tetragonal ordered Mg0.5Zn0.5Se in P4/mmm / DFT-LDA / total-energy difference E − E(ordered R-3m): -8.050 meV per atom
orthorhombic ordered Sn0.5Ge0.5Te in Imma / DFT-LDA / total-energy difference E − E(ordered R-3m): 12.60 meV per atom